Computed values

| formula | case | theory | remark | result |
|---|---|---|---|---|
| α-cristobalite SiO2(101) with 4.9 single silanols per nm² | Mo atom (in CH3Cl3MoO; bonded to O and 3 Cl, and to 2 O of the surface) of the adsorbed product of the step O-MoCl4* + MeOH → O-MoCl3(OMe)* + HCl (earlier: MoCl5 binds at O-H and loses Cl as HCl), coverage 0.61 per nm² | r²SCAN+rVV10 | the product may have lower forms | Mo–O bond length 1.81 Å; length of the shortest molybdenum–chlorine bond 2.26 Å; max. Mo-Cl bond distance 2.43 Å; shortest Mo–O bond length to the surface 1.87 Å; longest Mo–O bond length to the surface 2.35 Å; vertical distance above the highest heavy atom of the adsorbate-free surface 1.3 Å |
| H-terminated Si(110) (one H per top-layer Si atom) | Mo atom (in ClMoO2; bonded to 2 O and Cl, and to Si of the surface) of the adsorbed product of the step Si-H* + MoO2Cl2 → Si-MoO2Cl* + HCl, adsorbate coverage of 0.80 per nm² | r²SCAN+rVV10 | the product may have lower forms | Mo–O bond length 1.68 Å; Mo–Cl bond length 2.26 Å; Mo–Si(surf) bond length 2.57 Å; vertical distance above the highest heavy atom of the adsorbate-free surface 2.4 Å |